low-density a-InGaZnO₄ (ρ = 4.75 g/cm³), In atom (with a share of the trapped electrons; neighbours O at 2.14, 2.18, 2.29 and 2.54 Å; nearest metal In at 2.86 Å; 1.94 Å from the defect) at an O vacancy (charge 0; the missing O was bonded to 3 In; nearest metals In at 1.9 Å, In at 2.1 Å, In at 2.4 Å, Ga at 3.3 Å and Ga at 3.6 Å) by HSE06 on r²SCAN geometries (remark: such values missed their lab check, which had only other elements; a learned potential made the glass) => ¹¹⁵In quadrupole coupling C_Q (eQV_zz/h) -417 MHz, asymmetry parameter η of the electric field gradient tensor 0.62